{"formula": "NaLiGa2Se4", "sg": "C222_1", "case": "on the lattice of NaLiAl2Se4", "xc": "DFT (PBEsol)", "average nearest-neighbor distance ⟨d_NN⟩ [Å]": 2.456, "average distance from the Ga site to its 4 nearest neighbors [Å]": 2.406}
{"formula": "beta-MoGe2", "sg": "I4/mmm", "case": "+1% biaxial strain in the (001) plane, other dimensions held", "xc": "DFT (PBEsol)", "average nearest-neighbor distance ⟨d_NN⟩ [Å]": 2.671, "shortest bond length from Mo to its first coordination sphere [Å]": 2.704, "longest Mo bond length in the first coordination shell [Å]": 2.769}